r2SCAN+rVV10 predicts that a (100)-oriented surface of tetragonal calcium iron cobalt carbide (CaFeCoC$_2$) (#119) (6.8 Å thick) has an EA of 4.3 eV.
r²SCAN predicts that tetragonal barium silver zinc germanide (Ba$_2$AgZn$_4$Ge$_3$) (#115) has an a of 4.538 Å and a cell parameter along the c axis of 10.58 Å.
PET-OMat-S (machine-learned potential) predicts that the (100) surface of InGaWO6 (P-421m) (9.4 Å film) has a surface energy γ of 0.9 J/m2.
SOGGA11 predicts that the Al$_{C}^{×}$ defect (site 1 of 3) in rhombohedral hafnium titanium aluminum carbide (HfTi$_5$AlC$_3$) (#160) (40-atom simulation cell, with respect to the elemental phases) (remark: doubtful: it includes the strain energy of another functional's geometry) has a formation energy of 6.3 eV.
GW (G0W0@r2SCAN) gives the Au$_{Mg}$ defect in Sr-åkermanite (distrontium magnesium disilicate) (#113) (1 out of 4) a calculated energy of the lowest unoccupied state relative to the highest occupied state of 2.857 eV.
mBEEF gives a (0001)-oriented film of intermetallic La$_2$Pt$_6$Zn (film thickness ~12 Å, plane indexed on the ordered lattice, Ir replacing the outermost Pt atoms) a density of states within about 0.2 eV of the Fermi energy of 1.012 states/eV per atom.
r2SCAN+D3(BJ) predicts that monoclinic ordered W$_{0.5}$Mo$_{0.5}$SeTe (#12) has a mean nearest-neighbour (NN) distance of tungsten for a coordination number of 6 of 2.626 Å.
r2SCANh gives rhombohedral In$_3$Ga$_4$P$_5$As$_2$ (#160) a calculated largest gap near E$_F$ of 1.203 eV and a calculated energy of the lowest unoccupied state relative to the highest occupied state of 1.203 eV.
HSEsol predicts that a (010)-oriented surface of monoclinic calcium yttrium hafnium arsenide (Ca$_3$YHf$_2$As$_6$) (#12) (5.9 Å thick) (remark: doubtful: it includes the strain energy of another functional's geometry) has a surface energy γ of 1.4 J/m2.
HSE predicts that a (100)-oriented surface of tetragonal lanthanum scandium bismuth phosphide (La$_2$Sc$_2$Bi$_2$P) (#139) (9.7 Å thick) has a density of states within about 0.2 eV of the Fermi energy of 0.817 states/eV per atom.
vdW-DF predicts that tetragonal yttrium niobium selenide (YNbSe$_4$) (#88) has a formation enthalpy of -1.1 eV atom⁻¹.
HSE gives CuCrO4 (C2/c) a density of states within about 0.4 eV of the Fermi energy of 0.192 states/eV per atom.
GGA-PBEsol gives the v$_{Ga}^{×}$ defect (9-fold site) in monoclinic intermetallic La$_2$AgGa$_2$ (#12) (30-atom simulation cell) a density of states within about 0.4 eV of the Fermi energy of 0.895 states/eV per atom.
HSE gives the N$_{B}^{×}$ defect in monoclinic thallium tetracyanoborate (TlBC$_4$N$_4$) (#15) (40-atom simulation cell) a calculated largest gap near E$_F$ of 3.761 eV and a calculated energy of the lowest unoccupied state relative to the highest occupied state of 3.761 eV.
GGA-PBEsol gives V substituting for Sc in YScO2 (R-3m) (1 in 7) (remark: doubtful) a net spin magnetisation per cell of 2 μB.
r²SCAN gives a neutral Zn vacancy in Mg5Ag2Zn (Pbam) (32-atom cell) a density of states within about 0.4 eV of the Fermi energy of 0.292 states/eV per atom.
HSE predicts that the (001) surface of Cu3ZnAl2 (Imma) (12.5 Å film) (remark: doubtful: it includes the strain energy of another functional's geometry) has a surface energy γ of 1.0 J/m2.
EV93 predicts that the (110) surface of BaAu2 (I41/amd) (7.8 Å film) has an electron work function of 2.3 eV.
TM gives a nanosheet of orthorhombic germanous oxide (GeO) (#29) (1-layer slab) (remark: doubtful: the result may have an error that comes from the set-up or the analysis) a calculated bandgap of 2.9 eV.
SG4 predicts that a (001)-oriented surface of monoclinic intermetallic Ti$_3$Rh$_2$Pt$_2$ (#12) (12.6 Å thick) has an electron work function of 4.3 eV.
r²SCAN predicts that a (11$\bar{2}$0)-oriented surface of rhombohedral intermetallic CoPtNi$_3$ (#160) (7.7 Å thick) has a density of states within about 0.2 eV of the Fermi energy of 1.026 states/eV per atom, a DOS spin polarization near E$_F$ of -67.89 % and a max. atomic spin moment m$_s$ of 2.047 μB.
rVV10 predicts that a (10$\bar{1}$0)-oriented surface of trigonal intermetallic HgBi$_2$ (#164) (15.6 Å thick) has an electron work function of 4.3 eV.
r²SCAN predicts that a neutral Y vacancy in YAuBi2 (P4/mmm) (32-atom cell) has a mean outward displacement of first-shell atoms from the defect site of -0.082 Å and a greatest distance moved by any host atom of 0.191 Å.
GGA-PBEsol gives a (110)-oriented surface of tetragonal intermetallic MgNb$_2$Ir$_3$ (#123) (6.2 Å thick) a calculated bandgap of 0.0 eV.